Calculated properties

bare W(110), surface W atom (bonded to H and 10 W; level with the adsorbate-free surface's top heavy atom; one of 2 alike) beside the adsorbed product of the step AlHMe2 → AlMe2* + H*, coverage 0.88 per nm²; PBEsol ΔSCF on r2SCAN+rVV10 geometries (remark: its lab check passed, but had no case like this; the product may have lower forms); W 4f7/2 core-level binding energy relative to EF (calibrated against one experimental peak): 31.21 eV; ΔEB(W 4f7/2) relative to the substrate line: -0.18 eV
gaseous SiFCl3, name: trichlorofluorosilane; binary-encounter-Bethe (BEB) theory on G0W0 levels//ωB97X-D3(BJ) (remark: not checked against measurements); total electron-impact ionization cross section at 15 eV: 0.963 Å²; total electron-impact ionization cross section at 20 eV: 3.83 Å²; total electron-impact ionization cross section at 30 eV: 8.13 Å²; total electron-impact ionization cross section at 50 eV: 11.9 Å²; total electron-impact ionization cross section at 70 eV: 12.7 Å²; total electron-impact ionization cross section at 100 eV: 12.5 Å²
clean TiN(100) surface, one impact of a neutral 5 eV H atom, 0 K slab, normal-incidence trajectory whose line lies 1.08 Å from N at the top and 1.12 Å from Ti 0.2 Å under the top; r2SCAN molecular dynamics (remark: not checked against measurements; the total energy wasn't well conserved; the error in the total energy is over a tenth of the energy lost; one trajectory, not a mean; leaves out the loss to the electrons, which may be larger); outgoing kinetic energy of the scattered hydrogen projectile: 3.47 eV; reflected H energy as a percentage of its incident energy: 69.4 %
a single Hf adatom at an A step (with a square microfacet) of Os(0001); transition-state theory on PBEsol with r2SCAN+rVV10's prefactor (remark: the same calculation in r2SCAN+rVV10 missed its lab check on barriers); terrace diffusion hop rate per path at 25 °C: 310000 s⁻¹; terrace diffusion hop rate per path at 100 °C: 7.3e+06 s⁻¹; terrace diffusion hop rate per path at 250 °C: 2.6e+08 s⁻¹; terrace diffusion hop rate per path at 400 °C: 1.9e+09 s⁻¹
a-InGaZnO (In:Ga:Zn = 1:2:1), In atom (bonded to 6 O; 3.93 Å from the defect) at an O vacancy holding two H (charge 0; as two H on metals; the missing O was bonded to 2 In, 1 Ga and 1 Zn; nearest metals Zn at 2.1 Å, In at 2.2 Å, Ga at 2.3 Å, In at 2.4 Å and In at 3.3 Å); r2SCAN (remark: not checked against measurements; a learned potential made the glass; with the core hole its sign may differ); In 1s binding energy shift in the initial-state approximation, relative to the In mean in the pristine film: -0.18 eV; In 1s binding energy shift in the initial-state approximation, relative to the same atom without the defect: 0.16 eV
a-ZrF4, reaction Zr* + 4 F* + C2H6(g) → Zr vacancy + ZrF3(C2H5)(g) + HF(g) at a top Zr atom (originally bonded to 6 F), surface unit cell of 1.39 nm²; HSE06-D3(BJ)//r2SCAN+rVV10 (remark: r2SCAN+rVV10 missed its lab check on which materials etch; one site of one small amorphous model); overall reaction energy per atom removed: 5.06 eV
Al1 Ni1 (Pm-3m), vacancy-mediated niobium diffusion, substituting for Al, as a complex with a vacant Al site; r2SCAN (remark: not checked against measurements; an upper bound; activation energies built on it missed their lab check); barrier to long-range 3D migration: 2.14 eV; maximum saddle-point energy of the dopant-moving jumps, with the lowest dopant–vacancy pair as zero: 1.72 eV
a-Ga-Zn-O (cation ratio Ga:Zn = 5:1), O atom (bonded to 2 Ga and 1 Zn; 2.70 Å from the defect) at interstitial H (charge -1; as H on metal; nearest metals Ga at 1.5 Å, Zn at 2.0 Å, Ga at 3.0 Å, Ga at 3.3 Å and Ga at 3.3 Å); r2SCAN (remark: such values missed their lab check; a learned potential made the glass; usually not the lowest form at this charge; includes a lasting rearrangement of the glass); C_Q(¹⁷O): 5.99 MHz; ηQ: 0.63
the reaction 3 Zr(CH3O)(MeCp)2(CH3)(g) + 2 SiCl4(g) → ZrSi2(s) + 2 ZrCl4(g) + 6 cyclo[C(CH2)CHCHCHCH](g) + 3/2 C2H2(g) + 3 CO(g) + 21/2 H2(g); RPBE//rev-vdW-DF2 (remark: this method missed its lab check, putting depositions too far uphill); electronic energy of reaction: 17.51 eV; free energy change of the reaction at 200 °C, 1 bar of each gas: 2.70 eV; free energy change of the reaction at 300 °C, 1 bar of each gas: 0.19 eV; free energy change of the reaction at 400 °C, 1 bar of each gas: -2.34 eV
solid Cr(C8H11)2 (C8H11 has SMILES CC1(C)C=C[CH-]C=C1), molecular crystal, space group P212121, 4 formula units per primitive cell; rev-vdW-DF2 (remark: this method missed its lab check on differences between like compounds; this functional's sublimation energies depend on the pseudopotentials); E_sub (no ZPE or thermal corrections): 95.3 kJ mol⁻¹; enthalpy of sublimation at 298 K, estimated as the static sublimation energy minus 2RT: 90.3 kJ mol⁻¹; E(unrelaxed isolated molecule) − E(crystal per molecule): 96.7 kJ mol⁻¹; negative of the intramolecular strain energy in the crystal: -1.5 kJ mol⁻¹
fluorinated monoclinic ZrO2(-111), with 18.0 F per nm², band of the antisymmetric Zr-F stretch of F bonded to three Zr (mixed with the Zr-F stretch of F bonded to two Zr; one mode per cell), 1.3 nm² supercell; r2SCAN+rVV10; average length of the bonds undergoing the stretching vibration: 2.080 Å; Cartesian interatomic force constant along the bond: 9.1 eV/Å²; relative contribution of the named vibration to the band: 49 %
Al3 Sc1 (Pm-3m), Ir randomly substituted for Al, Al-site fraction 4%, overall site fraction 2.9/100, no phonons, direction-averaged; LDA + Kubo-Greenwood on PBEsol geometries; ρ_res: 52.3 μΩ cm; ρ_res/c (c = defect concentration): 18 μΩ cm per % of sites
Al1 N1, hafnium-for-aluminum substitution adjacent to an oxygen-for-nitrogen substitution, charge -1, spin 1/2, about Cs symmetry, nucleus: Al with 4 N at 1.86 to 1.90 Å, 3.32 Å from the atom with the most spin, mean of 2 alike; DD-PBE0 on HSE06 geometries; Voronoi spin population of the atom: 0.007 electrons
bare α-Al2O3(0001), band of the Al-O stretch of O bonded to three Al and Hf (mixed with the antisymmetric Al-O stretch of O bonded to three Al and Hf; Hf-O stretch of O bonded to three Al and Hf; one mode per cell) at the reacting site after the step HfCl4 → HfCl3* + Cl*, 1.4 nm² cell; rev-vdW-DF2 (remark: such values missed their lab check in r2SCAN+rVV10; other bonds also changed, which the equation doesn't show; the product may have lower forms); harmonic vibrational frequency: 740 cm^-1
a-Ga-Zn-O (cation ratio Ga:Zn = 1:1), Ga atom (with a share of the trapped electrons; neighbours O at 1.85, 1.86 and 1.94 Å; nearest metal Ga at 2.31 Å; 1.98 Å from the defect) at an O vacancy holding one H (charge -1; as H on metal; the missing O was bonded to 2 Ga and 1 Zn; nearest metals Ga at 1.4 Å, Ga at 2.0 Å, Zn at 2.0 Å, Ga at 3.3 Å and Ga at 3.5 Å); r2SCAN (remark: not checked against measurements; a learned potential made the glass; metals trap two of the electrons; includes a lasting rearrangement of the glass; without the cell's charged background, about 0.2 eV higher per unit of positive charge; with the core hole its sign may differ); Ga 1s binding energy shift in the initial-state approximation, relative to the Ga mean in the pristine film: -0.26 eV; Ga 1s binding energy shift in the initial-state approximation, relative to the same atom without the defect: -0.34 eV
RuH(PF3)4* → Ru(PF3)4* + H* on Al/Ru-terminated RuAl(110); r2SCAN+rVV10//rev-vdW-DF2 (remark: the same calculation in rev-vdW-DF2 missed its lab check; the barrier may be too low, as DFT didn't follow the whole path; the slab's lower magnetic state isn't used); activation energy from the adsorbed reactant: 0.24 eV